DFT results

SrCa<sub>2</sub>As<sub>2</sub> (P-3m1), at a temperature of 300 K; r2SCAN+rVV10; lattice thermal conductivity κ<sub>L</sub> 3.7 W/(m·K); κ<sub>lat</sub> without phonon-isotope scattering 3.7 W/(m·K); lattice thermal conductivity of a polycrystal with 100 nm grains 2.6 W/(m·K); phononic thermal diffusivity 2.8 mm²/s; C<sub>V</sub>/V 1.31 MJ/(m³ K); heat-capacity-weighted anharmonic linewidth-to-frequency ratio in percent 1.5
Mg<sub>6</sub>MnVO<sub>8</sub> (P4/mmm); r2SCAN+U; u<sub>rms</sub> of O along c at 298 K 0.066 Å; O RMS displacement ⊥ c at 298 K 0.066 Å
DyBi<sub>2</sub>O<sub>4</sub>Br (P4/mmm), at a temperature of 300 K; r2SCAN meta-GGA; phonon frequency below which 50% of the heat is carried 57 cm⁻¹; phonon frequency below which 90% of the heat is carried 283 cm⁻¹
ZrRu2 (P63/mmc); r2SCAN meta-GGA; electron–phonon coupling constant λ 0.86; partial λ of the lowest three phonon branches relative to λ<sub>tot</sub> 12 %; SC transition temperature (Tc) 7.6 K; superconducting Tc from anisotropic theory 8.3 K; critical temperature T<sub>c</sub> estimated with McMillan's equation 7.9 K; Allen-Dynes superconducting critical temperature 8.3 K; vs experimental value: superconducting temperature 1.8 K (Laves)